DFT results

Q: What does PBEsol give for a 6-atom Sb cluster on α-cristobalite SiO2(101) with 2.4 OSiMe3 and 2.4 OH per nm² (lowest form found, unreacted with the surface) (remark: the same calculation in r2SCAN+rVV10 missed its lab check; an atom lies within the surface; may include a change of the surface itself; includes the cost of raising sunken adatoms to the surface)?
A: The average adatom–adatom binding energy per atom of the cluster, isolated-adatom reference (positive = attractive) is 2.58 eV and the E_detach (one atom to an isolated adatom) is 3.15 eV.

Q: What does r2SCAN+rVV10 with HSE06 band edges + a polaron self-interaction correction give for Gd on Zn's site in ZnTe in F-43m (remark: a charge may not be stable; this method missed its lab check on levels)?
A: The E_ZPL (hole capture, initial charge 0) is 1.79 eV, the relaxation energy E_rel (hole capture, initial charge 0) is 0.34 eV, the mean phonon energy ħω for hole capture at q = 0 is 16 meV, the lower-bound estimate of the Huang–Rhys parameter S for hole trapping in charge state 0 is 21.3, the classical barrier ΔEb for non-radiative hole capture in the 0 charge state is 1.57 eV and the emission linewidth at 300 K for hole capture by the 0 charge state is 0.32 eV.

Q: What does r²SCAN give for a Ga atom (with a share of the trapped electrons; neighbours O at 1.88, 1.89 and 1.89 Å; nearest metal In at 2.75 Å; 1.5 Å from the defect) at an O vacancy (charge 0; the missing O was bonded to 2 In and 1 Ga; nearest metals Ga at 1.5 Å, In at 1.6 Å, In at 2.3 Å, In at 3.2 Å and In at 3.5 Å) in amorphous indium gallium zinc oxide with an atomic ratio of In:Ga:Zn = 10:1:1 (remark: a learned potential made the glass)?
A: The number of s electrons gained within the atom's sphere on introducing the defect is 0.06.

Q: What does HSE06 + transition-state theory with a kT/h prefactor give for an O vacancy near the SiO₂/Si(001) interface (model 3) (0.9 Å into the Si from interface 1, total charge 0, reaction: Si-Si + H2O → Si-OH + H-Si) (remark: one path at one site in one model; the bonds that change differ from those named; not checked against measurements)?
A: The log10(k_reverse [s⁻¹]) at 125 °C, incl. ZPE is -5.4 and the log10(k_reverse [s⁻¹]) at 400 °C, incl. ZPE is 2.3.

Task: estimate the r2SCAN+rVV10 result for I-covered 4H-SiC(112̄0) (bare starting surface, 1.9 I nm⁻²) (lateral cell area of 1.07 nm²) (remark: this method missed its lab check on level shifts).
Answer: E_VBM − E_vac for the upper half of the slab -5.44 eV and E_LUMO − E_vac for the upper half of the slab -4.44 eV

Task: estimate the DD-RSH-CAM result for substitutional erbium on the antimony site in rhombohedral antimony(III) telluride in R3̄m.
Answer: nearest-neighbor Er-Te distance (charge state 0) 3.06 Å and Δr(Er) from the lattice site, q = 0 0.13 Å

Q: What does PBEsol on HSE06 geometries give for substitutional yttrium on the aluminum site complexed with substitutional zirconium on the aluminum site in α-aluminum oxide (charge -1, spin 1, about C1 symmetry, nucleus: Al with 6 O at 1.74 to 2.04 Å, 3.31 Å from the atom with the most spin)?
A: The quadrupole coupling constant CQ(²⁷Al) is -10.4 MHz and the ∫(ρ↑ − ρ↓) dV over the atom's Voronoi cell is 0.006 electrons.

Q: What does RPBE give for diffusion of the pair of substitutional P and a vacancy on Rh sites along the Σ5 (310)[001] symmetric tilt grain boundary in CsCl-type RhAl (remark: not checked against measurements)?
A: The activation energy for migration along [001] is 1.77 eV.